DFT results

| Crystal | Symmetry | System | Theory | Remark | Result |
|---|---|---|---|---|---|
| C-type yttrium oxide | - | substitutional zirconium impurity at the yttrium site complexed with an oxygen vacancy, charge +1, on the Y site with 6 O at 2.25 to 2.33 Å, atom: Zr with 5 O at 2.08 to 2.22 Å, part of the defect | r²SCAN ΔSCF | such values missed their lab check, which had only other elements | Zr 3d BE shift referenced to the zirconium-on-yttrium defect with charge +1 -1.08 eV; Zr 3d BE shift due to initial-state effects, relative to the Zr-on-Y defect at q = +1 -0.37 eV; final-state component of the Zr 3d CLS (vs. Zr_Y with q = +1) -0.71 eV |
| monoclinic hafnium oxide | P21/c, No. 14 | substitutional sulfur impurity at the oxygen site complexed with a substitutional zirconium impurity at the hafnium site, charge +2, on the O site with 3 Hf at 2.04 to 2.14 Å, atom: Zr with 6 O at 2.03 to 2.28 Å and 1 S at 2.50 Å, part of the defect | HSE06 ΔSCF on r²SCAN geometries | such values missed their lab check, which had only other elements | Zr 3d BE shift referenced to the zirconium-on-hafnium defect with charge 0 0.33 eV |